a (10-11) grain boundary in Ru with O in hole 2 and O for its tight atom, in a 2-fold cell was studied in PET-MAD (a learned potential), where its segregation energy per defect equals -0.726 eV, its boundary energy equals -0.484 J/m² and its excess volume equals 0.661 Å.
Within PET-MAD (a learned potential), a Σ11(113) rhodium grain boundary containing interstitial hydrogen at position 1 in a 2-fold supercell is found to have a segregation energy per defect of -0.194 eV, a boundary energy of 0.302 J/m² and an excess volume of 0.188 Å.